DFT results

- HfBi2BaO6 (R3, rhombohedral): PBEsol lowest q = 0 optical phonon frequency ν_opt (minus sign if imaginary) 83.25 cm-1, ε∞ (isotropic average) 5.866, orientationally averaged refractive index in the long-wavelength limit 2.422, refractive index difference ne − no -0.088
- CdCuAgSiS4 (I-4, tetragonal): GW (G₀W₀@HSE06) calculated min. direct gap 2.122 eV
- BaC2 (C2/m, monoclinic): HSE06 density 3.836 g/cm^3, average distance from each atom to its closest neighbor 1.818 angstrom, unit cell dimension a 8.067 angstrom, b-axis lattice constant 4.394 angstrom, cell length c 8.297 angstrom, lattice parameter β (conventional cell) 108.2 degrees; vs lab value: BaC2 (I4/mmm): density 3.9 g/cm³ (X-ray density)
- hexagonal La2O3 (P-3m1), +3% shear strain between [1-100] and [0001]: PBEsol+D3(BJ) (remark: doubtful) harmonic mean of the directional hole effective masses 1.439 m_0
- 3R-MoS2 (R3m), +4.5% shear strain between [1-100] and [0001]: rev-vdW-DF2 calculated min. direct gap 1.709 eV
- Li3AsSSe3 (Cm, monoclinic): PET-OMat-S (machine-learned potential) GH 9.49 GPa, polycrystalline Young's modulus (Hill) 25.44 GPa, Poisson's ratio (Voigt–Reuss–Hill average) 0.340, vL (polycrystal) 3.484 km s⁻¹, transverse elastic wave velocity in the polycrystal 1.716 km s⁻¹, Debye temperature from elastic constants 200.3 K
- ordered PbSe0.75Te0.25 (Cmmm, orthorhombic): MACE-MPA-0 (machine-learned potential) energy relative to the Imm2 ordering -6.467 meV atom⁻¹
- Ni4CoMn (Pmmm, orthorhombic): r²SCAN electronic density of states near the Fermi level (within about 0.2 eV) 0.838 states/eV per atom, spin polarization near the Fermi level -63.29 %, largest single-site spin moment (m_max) 3.607 μB
- AlPbZnZr (Pmmm, orthorhombic): HSE06 ΔHf -0.17 eV per atom
- Ni3Sn4 (C2/m): LDA electronic density of states near the Fermi level (within about 0.2 eV) 0.433 states/eV per atom
- Ag4SO5 (I4/m, tetragonal): PET-OMAD-S (machine-learned potential) bulk modulus 128 GPa
- ZnIrCa2C (P4/mmm, tetragonal), at p = 5 GPa: r²SCAN electronic density of states near the Fermi level (within about 0.2 eV) 0.425 states/eV per atom